Simulation summary

## ordered Ni3Zn0.5Cd0.5O7 (space group No. 146)
PBEsol results
calculated band-gap energy: 0.71 eV

## MgY5Sc4 (space group No. 123)
HSE06 results
calculated band-gap energy: 0.00 eV

## Pd2Ni (space group No. 12)
HSE06 results
calculated band-gap energy: 0.00 eV

## Ba2ZnNAs (space group No. 11)
r2SCANh results
calculated band-gap energy: 1.47 eV

## LaPt3Sb (space group I4mm)
HSE06 results
calculated band-gap energy: 0.00 eV

## HfZn3Al3 (space group No. 166)
HSEsol results
calculated band-gap energy: 0.00 eV

## ordered Ta0.75Nb0.25Co2Al (space group No. 221)
LAK results
calculated band-gap energy: 0.00 eV

## Mg2RuSn (space group P63/mmc)
r2SCAN+SOC results
calculated band-gap energy: 0.00 eV

## CuAuO2 (space group No. 194)
optPBE-vdW results
calculated band-gap energy: 0.00 eV

## Ta4NbMo5 (space group P4/mmm), (101) surface, 9.4 Å film
HSE06 results
calculated band-gap energy: 0.00 eV

## Ni2Si, (100) film, about 8 Å thick, with Pt for the outermost Ni
HISS results
calculated band-gap energy: 0.00 eV

## La3Pd2Sn4 (space group C2/m), (010) surface, 4.7 Å film
HSE06 results
calculated band-gap energy: 0.00 eV

## NdOBr (space group No. 129)
HSE06 results
calculated band-gap energy: 4.24 eV

## RbK2ReO4 (space group No. 82)
revPBE0 results
calculated band-gap energy: 4.01 eV

## (010)-oriented Au2GaSn2 surface (space group No. 36), 13.0 Å slab
HSE06 results
calculated band-gap energy: 0.00 eV

## (100)-oriented PtSnS surface (space group No. 29), 9.2 Å slab
PBEsol results
remark: doubtful: the gap is so narrow that the bands may be crossed or inverted
calculated band-gap energy: 0.04 eV